{"compound": "Li3Se4Ta", "space_group": "P-43m", "method": "HSE06", "calculated direct gap E_g^dir [eV]": 3.79}
{"compound": "Co3NbO6", "space_group": "R3", "method": "HSE06", "calculated direct gap E_g^dir [eV]": 2.44}
{"compound": "B2LiO6Ta", "space_group": "R-3", "method": "HSE06", "calculated direct gap E_g^dir [eV]": 5.78}
{"compound": "F4GaLi", "space_group": "Cmmm", "method": "r2SCAN", "calculated direct gap E_g^dir [eV]": 6.62}
{"compound": "F6HN", "space_group": "P3m1", "method": "HSE06", "calculated direct gap E_g^dir [eV]": 5.17}
{"compound": "CsAgBr2", "space_group": "Cmcm", "method": "HSE06", "calculated direct gap E_g^dir [eV]": 3.79}
{"compound": "SrTe4Y2", "space_group": "P2/m", "method": "HSE06", "calculated direct gap E_g^dir [eV]": 1.34}
{"compound": "Hg2Mo2O7", "space_group": "P-1", "method": "HSE06", "calculated direct gap E_g^dir [eV]": 3.03}
{"compound": "F4LuRb", "space_group": "Pnma", "method": "r2SCAN", "calculated direct gap E_g^dir [eV]": 6.26}
{"compound": "VO2F", "space_group": "P21/m", "method": "HSE06", "calculated direct gap E_g^dir [eV]": 4.29}
{"compound": "GaO6SbSr2", "space_group": "Fm-3m", "method": "HSE06", "calculated direct gap E_g^dir [eV]": 3.03, "mass per unit volume [g/cm³]": 6.31, "energy relative to competing phases [meV/atom]": 20, "measured": "GaO6SbSr2 (tetragonal, I4/m): density 6.22 g/cm³"}
{"compound": "K2Se3", "space_group": "Cmc21", "method": "HSE06", "calculated direct gap E_g^dir [eV]": 1.63}
{"compound": "O3Te", "space_group": "R-3c", "method": "HSE06", "calculated direct gap E_g^dir [eV]": 3.05}
{"compound": "FHfN", "space_group": "R-3m", "method": "HSE06", "calculated direct gap E_g^dir [eV]": 3.64}
{"compound": "BiF7RbSb", "space_group": "P21", "method": "HSE06", "calculated direct gap E_g^dir [eV]": 5.81, "calculated band gap including spin-orbit coupling [eV]": 4.94}
{"compound": "BiCaNaS2Se", "space_group": "Imm2", "method": "HSE06", "calculated direct gap E_g^dir [eV]": 1.51}